DFT results

In2TeSe in P-6m2 by HSE06+D3(BJ) => calculated widest gap near the Fermi level 0.530 eV, calculated gap between filled and empty levels 0.530 eV
chalcopyrite CuGaTe2 in I-42d, Bi substituting for Ga, 1 in 8 by DD-RSH-CAM => calculated widest gap near the Fermi level 0.998 eV, calculated gap between filled and empty levels 0.998 eV [experiment: undoped CuGaTe2 (chalcopyrite, I-42d): band gap = 1.18 eV]
tetragonal tungstia in P4/ncc by CAM-B3LYP => calculated widest gap near the Fermi level 5.020 eV, calculated gap between filled and empty levels 5.020 eV [experiment: WO3 (P21/c): band gap = 2.7 eV (indirect)]
BeSr3N2O in P4/mmm, substitutional gallium on the beryllium site, 1 in every 4 substituted by MS1 => calculated widest gap near the Fermi level 0.939 eV, calculated gap between filled and empty levels 0.000 eV
Ge2As2Te5 in P-3m1 by rev-vdW-DF2 => calculated widest gap near the Fermi level 0.236 eV, calculated gap between filled and empty levels 0.236 eV
Al3GaIn2P6 in P3m1, substitutional silicon on the indium site (site 1 of 2), 1 in every 6 substituted by r²SCAN => calculated widest gap near the Fermi level 1.387 eV, calculated gap between filled and empty levels 0.000 eV
CuAu-type copper indium disulfide, substitutional aluminum on the indium site, 1 in every 8 substituted by r²SCAN => calculated widest gap near the Fermi level 0.464 eV, calculated gap between filled and empty levels 0.464 eV [experiment: CuInS2 (phase not stated): band gap = 1.55 eV (single crystal, 4.2 K, A exciton energy plus exciton binding energy, In-rich p-type, photoluminescence)]
rh-diindium trioxide, substitutional beryllium on the indium site, 1 in every 12 substituted by DD-r²SCANH => calculated widest gap near the Fermi level 2.049 eV, calculated gap between filled and empty levels 0.000 eV, net spin moment of the cell 1 μB, largest spin moment on one atom 0.301 μB [experiment: undoped In2O3 (corundum (α), R-3c): optical gap = 3.7 eV]
Sn2Ge3Si3 in Amm2, substitutional aluminum on the tin site, 1 in every 8 substituted by HSE => calculated widest gap near the Fermi level 0.430 eV, calculated gap between filled and empty levels 0.000 eV
Ti2La2SiO9 in C2/m by mBEEF => calculated widest gap near the Fermi level 3.123 eV, calculated gap between filled and empty levels 3.123 eV
In2Sc2K4PO7 in P1, middle impurity pair by HSE => calculated widest gap near the Fermi level 2.432 eV, calculated gap between filled and empty levels 2.432 eV, interaction energy of the pair (negative for attraction) -2.627 eV
chalcopyrite CuInSe2 in I-42d, W substituting for In, 1 in 10 by HSEsol => calculated widest gap near the Fermi level 0.329 eV, calculated gap between filled and empty levels 0.148 eV, net spin moment of the cell 1 μB, largest spin moment on one atom 0.643 μB [experiment: undoped CuInSe2 (chalcopyrite, I-42d): band gap = 1.02 eV]
palladous chloride, neutral chlorine-site vacancy in a sheet, 36-atom host supercell by HISS => calculated widest gap near the Fermi level 2.340 eV, calculated gap between filled and empty levels 2.340 eV, net spin moment of the cell 1 μB, largest spin moment on one atom 0.747 μB
Al3GaIn3P7 in Cm by DD-r²SCANH => calculated widest gap near the Fermi level 2.024 eV, calculated gap between filled and empty levels 2.024 eV
MgPb6S7 in P-1, neutral Pb vacancy (site 2 of 3), 28-atom cell by HSE => calculated widest gap near the Fermi level 1.409 eV, calculated gap between filled and empty levels 0.000 eV
Pb3SnSe2Te2 in R3m by LAK => calculated widest gap near the Fermi level 0.857 eV, calculated gap between filled and empty levels 0.857 eV